Simulation summary

Ti4Mo3WC4N4 (#156) was studied in DFT (PBE), where its theoretical band gap E_g equals 0.00 eV. Within DFT (PBEsol), the (010) surface plane of CdHg2Te3 (#44) (20.7 Å slab) is found to have an electron affinity χ of 4.63 eV. The (010) surface plane of ordered In0.25Al0.75N (#8) (6.4 Å slab) was studied in DFT (PBEsol), where its electron affinity χ equals 3.86 eV. Within DFT (PBE), Ti2InC (#194) is found to have a lattice parameter along the a axis of 3.145 Å and a c-axis lattice parameter of 14.21 Å. In the lab, it shows a = 3.13, c = 14.06 Å (MAX phase).